Cd₃Pt₃SbSn (Pm)
functional: PET-OMat-S (machine-learned potential)
E_form: -0.27 eV atom⁻¹

Ge₃Pt₈Si (P6̄m2)
functional: LAK
remark: doubtful: it includes the strain energy of another functional's geometry
E_form: -0.26 eV atom⁻¹

TiSnS4 (Imma)
functional: GGA-PBEsol
E_form: -0.98 eV atom⁻¹

CoFeIr₂Ti₄ (R3̄m)
functional: RPBE
remark: doubtful: it includes the strain energy of another functional's geometry
E_form: -0.62 eV atom⁻¹

GeO₄Si (C2)
functional: GGA-PBEsol
remark: doubtful: it includes the strain energy of another functional's geometry
E_form: -2.11 eV atom⁻¹

MgI2, sheet
functional: GGA-PBEsol
E_form: -1.27 eV atom⁻¹

Ge2Al2Te5 (P-3m1)
functional: rev-vdW-DF2
E_form: -0.24 eV atom⁻¹

monoclinic NiP₂
functional: LDA
remark: doubtful: it includes the strain energy of another functional's geometry
E_form: -0.43 eV atom⁻¹
observed: formation enthalpy -30.9 kcal/mol (298 K)

phenacite-type Ge₃N₄
functional: PET-MAD-S 1.6 (machine-learned potential)
E_form: -0.19 eV atom⁻¹
observed: Ge3N4 (phase not stated): formation enthalpy -15.1 kcal/mol, or -0.0935 eV/atom (298 K)

Ca₂MgO₆Te (Fm3̄m)
functional: r²SCAN
E_form: -2.46 eV atom⁻¹

CoHf₂Ru₃Si₄ (C222)
functional: GGA-PBE
E_form: -0.72 eV atom⁻¹

Al₂GaInO₆ (Cm)
functional: SevenNet-0 (machine-learned potential)
E_form: -2.30 eV atom⁻¹

AgCu₅Pt₂ (Cmmm)
functional: GGA-PBE
remark: doubtful: it includes the strain energy of another functional's geometry
E_form: -0.06 eV atom⁻¹

GeI₃Tl (Pm3̄m)
functional: LDA
E_form: -0.71 eV atom⁻¹

GaAl2N3 (P3m1)
functional: GGA-PBEsol
E_form: -1.17 eV atom⁻¹

BaCaO₆Zr₂ (Cmcm)
functional: MACE-MPA-0 (machine-learned potential)
E_form: -3.35 eV atom⁻¹